Simulation summary

GaAl6P7 (gallium aluminum phosphide) (No. 160) / GFN1-xTB (tight binding) / lowest optical phonon frequency at Γ (imaginary shown as negative) 47.15 cm-1
ordered Hf0.5Zr0.5Se2 (No. 115), external pressure of 1 GPa / RPBE+SOC / theoretical band-gap energy 0.28 eV
W-Mo-Ru-Rh compound W2Mo2Ru3Rh (No. 6), uniaxial strain ∥ [100]: -1.2% / PET-OMat-S (machine-learned potential) / ΔE vs. the undeformed cell 1.503 meV per atom / longitudinal stress in uniaxial tension (+) or compression (−) -2.731 GPa
AuAlCl4 (C2/m), at 1 GPa / HSE06@PBE / theoretical band-gap energy 2.74 eV
In2GaAlSb4 (indium gallium aluminum antimonide) (No. 115) / r²SCAN / m_h* (harmonic average over directions) 0.074 m0
Sn2CGe (Pmn21), at 3 GPa / GGA-PBEsol / longest Ge–neighbour distance in the first coordination sphere 2.599 angstrom / volume change -3.519 %
layered LiTiO2 / r²SCAN / N(E) within ~0.2 eV of E_F 0.400 states/eV per atom / mean magnitude of the group velocity on the Fermi surface 3.819 10⁵ m/s
ordered Mg0.25Zn0.75O (No. 9), ε_biax = -3% in the (001) plane, all other strains zero / GGA-PBEsol / m_e* 0.22 m0